Computed values

the reaction Mo((CH3)3CN)2(N(CH3)2)2* → Mo((CH3)3CN)2(N(CH3)2)* + N(CH3)2* on Mo(110) precovered with 3.4 C2H5 per nm², 1.75 nm² cell / optB88-vdW//rev-vdW-DF2 (remark: the same calculation in rev-vdW-DF2 missed its lab check on clean surfaces' barriers; the barrier may be too high, as the path starts above the reactants' lowest state) / transition-state level on the energy profile, with the gas-phase reactant as zero -2.07 eV / change in apparent activation energy relative to the clean surface, both measured from the gas phase 1.94 eV
dissociation of H from adsorbed SiH3OC(CH3)(CHC(CH3)(O)), leaving SiH2OC(CH3)(CHC(CH3)(O))* with H* also adsorbed, at Cu(111) / optB88-vdW//rev-vdW-DF2 (remark: the same calculation in rev-vdW-DF2 missed its lab check; it probably has a faster way to split) / transition-state level on the energy profile, with the gas-phase reactant as zero -0.67 eV
the reaction SiH2I2* → SiHI2* + H* on Si-terminated tetragonal WSi2(112) / RPBE//rev-vdW-DF2 / transition-state level on the energy profile, with the gas-phase reactant as zero 0.46 eV
*CH3OH → *CH2OH + *H on Rh(111) predosed with chlorine to 6.0 atoms nm⁻², 1.01 nm² cell / rev-vdW-DF2 (remark: this method missed its lab check on clean surfaces' barriers; any barrier to entering the layer is left out) / transition-state level on the energy profile, with the gas-phase reactant as zero 0.06 eV